First-principles data

Calculations on an In atom (bonded to 5 O; 2.63 Å from the defect) at an O vacancy (charge +2; the missing O was bonded to 1 In and 2 Ga; nearest metals Ga at 1.9 Å, Ga at 2.0 Å, In at 2.6 Å, In at 3.0 Å and Zn at 3.5 Å) in low-density a-InGaZnO4 (ρ = 5.24 g/cm³) with DFT (r2SCAN) (remark: not checked against measurements; a learned potential made the glass; without the cell's charged background, about 0.2 eV higher per unit of positive charge; with the core hole its sign may differ) yield a ΔEB(In 1s, initial state) with respect to the pristine-film In average of 0.38 eV and an In 1s binding energy shift without final-state effects, relative to the same atom in the absence of the defect of 0.31 eV.